Formula  Space group  Theory  ΔE$_{f}$ [eV per atom]  experiment
KCu$_{4}$AsS$_{4}$  P2$_{1}$  optB86b-vdW  -0.4  -
Li2MoO3(TeO3)  P21/c  DFT-PBE  -1.8  -
Ba(IO$_{3}$)$_{2}$·H$_{2}$O  C2/c  r2SCAN+rVV10  -1.2  formation enthalpy = -1337 kJ/mol for Ba(IO3)2(H2O) (monoclinic, 298 K)
La$_{3}$CuO$_{2}$S$_{3}$  Pnma  DFT (LDA)  -2.6  -
cubic cesium tin chloride  -  HSE06+D3  -1.6  -
Heusler Ni$_{2}$TiAl  -  PET-OMat (a learned potential that was trained on PBE), at its own relaxed structure and not DFT's  -0.6  -
InSb$_{2}$Se$_{4}$Br  C2/m  HSE06+D3  -0.5  -
chromium(III) fluoride (CrF$_{3}$)  R-3c  BEEF-vdW, with its ensemble's spread  -2.8  formation enthalpy = -277 kcal/mol, or -3 eV/atom (298 K)